First-principles data

When ZnHgSSe (P3m1) ((10-10) plane strained biaxially by -3%) is calculated with GGA-PBEsol, the softest optical mode frequency at q = 0 (negative if unstable) is 29.73 cm⁻¹.

We ran SevenNet-0 (machine-learned potential) on Zr2BiN (P63/mmc) (remark: doubtful: it relaxed to a cell whose proportions differ from the given one's by over 8%) and found that its softest optical mode frequency at q = 0 (negative if unstable) is 38.96 cm⁻¹.

When Fe2ZnSn4 (R-3m) is calculated with GGA-PBEsol (remark: not the ground state), the softest optical mode frequency at q = 0 (negative if unstable) is 68.42 cm⁻¹.

We ran PET-MAD-S 1.6 (machine-learned potential) on GaAl2B2P5 (R3m) and found that its softest optical mode frequency at q = 0 (negative if unstable) is 76.18 cm⁻¹.

We ran MACE-MPA-0 (machine-learned potential) on Cr2GaN (R-3m) and found that its softest optical mode frequency at q = 0 (negative if unstable) is 82.65 cm⁻¹.

When C7H10O5 (P1) is calculated with r2SCAN+D3(BJ), the softest optical mode frequency at q = 0 (negative if unstable) is 63.31 cm⁻¹.

When Ag3Sn2 (C2/m) is calculated with MACE-MPA-0 (machine-learned potential) (remark: doubtful), the softest optical mode frequency at q = 0 (negative if unstable) is -35.53 cm⁻¹.

When YAgCuPb (F-43m) is calculated with vdW-DF3-opt1, the softest optical mode frequency at q = 0 (negative if unstable) is 94.04 cm⁻¹.